Q: What does RPBE on r2SCAN geometries give for dissolved Fe in ScAl (Pm-3m) (rich limits set by the pure elements or spontaneous vacancies, ignoring other compounds) (remark: the same calculation in r2SCAN missed its lab check; may not be converged with the cell's size; this route is in doubt)?
A: The Sc-rich equilibrium activation enthalpy of diffusion via V_Sc, with its most stable site as the zero of energy is 3.75 eV and the Al-rich equilibrium activation enthalpy of diffusion via V_Sc, with its most stable site as the zero of energy is 1.24 eV.